DFT results

With PW91, we obtain for ZrTiGe2 in Pmn21 (remark: doubtful: it includes the strain energy of another functional's geometry) a formation energy from the elements of -0.7 eV atom⁻¹.